Calculated properties

Crystal  Symmetry  Case  Theory  Result
TiNbMoCu  Pmmm  under biaxial strain of +0.5% in the (001) plane  r²SCAN  longest distance from Ti to its first shell of neighbours 3.250 Å; strain normal to the (001) plane -0.473 %
E-phase TiNiSi  -  -  r²SCAN  longest distance from Ti to its first shell of neighbours 2.885 Å
TiRh2Al5  Cm  -1.6% uniaxial strain along [001]  r²SCAN  longest distance from Ti to its first shell of neighbours 3.364 Å; mean transverse strain 0.588 %
Zr$_{4}$TiTaN$_{6}$  Amm2  under biaxial strain of -2% in the (100) plane  r²SCAN  longest distance from Ti to its first shell of neighbours 2.215 Å; strain normal to the (100) plane 1.051 %
Hf$_{2}$ZrTiO$_{8}$  C2/m  under biaxial strain of +1.5% in the (001) plane  HSE  longest distance from Ti to its first shell of neighbours 2.005 Å; strain normal to the (001) plane -1.846 %
Ti$_{3}$Se$_{4}$  C2/m  at a pressure of 6 GPa  GGA-PBEsol  longest distance from Ti to its first shell of neighbours 2.641 Å; change in volume -6.005 %
Ti$_{12}$CO$_{3}$N$_{2}$  Cmm2  at a pressure of 5 GPa  r²SCAN  longest distance from Ti to its first shell of neighbours 2.093 Å; change in volume -2.325 %
TaTiCo$_{6}$  Pmm2  under biaxial strain of +2% in the (001) plane  GGA-PBEsol  longest distance from Ti to its first shell of neighbours 2.589 Å; strain normal to the (001) plane -1.928 %
SrCaTi$_{4}$O$_{10}$  P1  under biaxial strain of -3% in the (100) plane  HSE  longest distance from Ti to its first shell of neighbours 2.017 Å; strain normal to the (100) plane 2.060 %
TiZr$_{2}$C$_{2}$  Immm  under biaxial strain of +2% in the (001) plane  r²SCAN  longest distance from Ti to its first shell of neighbours 2.235 Å; strain normal to the (001) plane -0.782 %
Hf$_{2}$Ti$_{4}$NiSb  Pm  under biaxial strain of +0.8% in the (100) plane  r²SCAN  longest distance from Ti to its first shell of neighbours 3.252 Å; strain normal to the (100) plane -0.526 %
Ti$_{3}$Ni$_{4}$Ge$_{4}$  Immm  under biaxial strain of +0.5% in the (001) plane  r²SCAN  longest distance from Ti to its first shell of neighbours 2.791 Å; strain normal to the (001) plane -0.317 %
Ti$_{2}$WAl$_{2}$  C2/m  under biaxial strain of -2.4% in the (001) plane  r²SCAN  longest distance from Ti to its first shell of neighbours 3.336 Å; strain normal to the (001) plane 1.630 %
C2H12F6N6Ti  C2/m  +2.4% biaxial strain in the (001) plane  HSE06+D3  longest distance from Ti to its first shell of neighbours 1.874 Å; strain normal to the (001) plane -2.470 %
TiAl$_{2}$  Pmmn  under biaxial strain of +0.75% in the (001) plane  r²SCAN  longest distance from Ti to its first shell of neighbours 3.107 Å; strain normal to the (001) plane -0.401 %
TiCoSi  Pnma  +1% uniaxial strain along [100]  r²SCAN  longest distance from Ti to its first shell of neighbours 3.218 Å; mean transverse strain -0.250 %
Ti$_{3}$SnO$_{8}$  P2  uniaxial strain ∥ [100]: -0.75%  r²SCAN  longest distance from Ti to its first shell of neighbours 2.147 Å; mean transverse strain 0.267 %
Hf$_{2}$ZrTiSe$_{8}$  P2  under biaxial strain of +1.6% in the (100) plane  r2SCAN+D3(BJ)  longest distance from Ti to its first shell of neighbours 2.602 Å; strain normal to the (100) plane -0.761 %
Ti$_{5}$Al  Cmmm  under biaxial strain of +0.8% in the (001) plane  r²SCAN  longest distance from Ti to its first shell of neighbours 2.926 Å; strain normal to the (001) plane -0.953 %
Cr2TiTe2Se2  Cm  -1% uniaxial strain along [100]  GGA-PBEsol  longest distance from Ti to its first shell of neighbours 2.788 Å; mean transverse strain 0.220 %
Ti$_{5}$Pb  Cmmm  under biaxial strain of +0.5% in the (001) plane  r²SCAN  longest distance from Ti to its first shell of neighbours 3.113 Å; strain normal to the (001) plane -0.663 %
Ti5In2  C2/m  -2% uniaxial strain along [001]  r²SCAN  longest distance from Ti to its first shell of neighbours 3.208 Å; mean transverse strain 0.733 %
TiVRh  P2/c  at a pressure of 5 GPa  r²SCAN  longest distance from Ti to its first shell of neighbours 3.221 Å; change in volume -2.538 %
potassium tetratitanate  C2/m  at a pressure of 16 GPa  HSE  longest distance from Ti to its first shell of neighbours 2.196 Å; change in volume -14.52 %